Calculations on a C DB with three Si nearest neighbours near the interface of SiO2/4H-SiC, polar faces (0.8 Å into the 4H-SiC from interface 2, the C face, (000-1), of 4H-SiC against SiO2, total charge 0, reaction: C• + HF → C-F + H) with HISS (remark: one path at one site in one model; not checked against measurements) yield an IS energy referenced to the separated reactants, neutral dangling bond and gas-phase HF of -0.19 eV, an apparent reaction barrier measured from the isolated neutral dangling bond and gaseous HF of 3.42 eV, a FS energy referenced to the separated reactants, neutral dangling bond and gas-phase HF of 2.43 eV and a reaction energy from isolated reactants to isolated products of 2.39 eV. With r2SCAN, we obtain for a near-interface Si dangling bond with two Si and one O back-bonds at SiO2 on Si-strained Si0.75Ge0.25(001) (0.7 Å into the Si0.75Ge0.25 from interface 2, total charge 0, reaction: Si• + HF → Si-F + H) (remark: one path at one site in one model; the released atom ends up bonded, not free; not checked against measurements) an IS energy referenced to the separated reactants, neutral dangling bond and gas-phase HF of 0.27 eV, an apparent reaction barrier measured from the isolated neutral dangling bond and gaseous HF of 1.04 eV, a FS energy referenced to the separated reactants, neutral dangling bond and gas-phase HF of -0.65 eV and a reaction energy from isolated reactants to isolated products of 0.17 eV.